Computed values

MACE-MPA-0 (machine-learned potential) predicts that Zr2As (P4/nmm) has a formation energy from the elements of -0.88 eV atom⁻¹.

DFT-r2SCAN predicts that InAl5Sb6 (P3m1) has a formation energy from the elements of -0.25 eV atom⁻¹.

rVV10 gives NbWSSe3 (P3m1) a formation energy from the elements of -0.70 eV atom⁻¹.

PET-OMAD-S (machine-learned potential) gives Cu2Sn2Ca3As4 (P-3m1) a formation energy from the elements of -0.68 eV atom⁻¹.

DFT-PBEsol predicts that Zn2Mg3S3Se2 (R3m) has a formation energy from the elements of -1.11 eV atom⁻¹.

MS1 predicts that Sc3InS6 (R3) has a formation energy from the elements of -1.67 eV atom⁻¹.

DFT-r2SCAN gives In3YO6 (R3) a formation energy from the elements of -2.32 eV atom⁻¹.

DFT-r2SCAN gives GaIr3V2 (P4/mmm) a formation energy from the elements of -0.54 eV atom⁻¹.

DFT-HSE06 gives Ca2ScWS3O3 (P1) a formation energy from the elements of -2.11 eV atom⁻¹.

DFT (LDA) predicts that SnMgSe2 (P-3m1) has a formation energy from the elements of -0.78 eV atom⁻¹.

PET-MAD-S 1.6 (machine-learned potential) gives Sn4PbSeTe4 (I4/mmm) a formation energy from the elements of -0.35 eV atom⁻¹.

SOGGA predicts that Na2CdTe2 (P3m1) has a formation energy from the elements of -0.62 eV atom⁻¹.